Computed values

[HSE06+D3(BJ)] interstitial O defect in the near-interface region of an amorphous SiO2/monolayer MoS2 stack, 0.1 Å into the monolayer MoS2 from interface 1, bonded to 1 S at charge 0, bonded to 1 S at charge -2 (remark: one site in one model; a charge may be bound only by the small cell; this method missed its lab check): isotropic hyperfine coupling constant A_iso of the 95Mo nucleus with the most spin density, charge state -1 = 8.3 MHz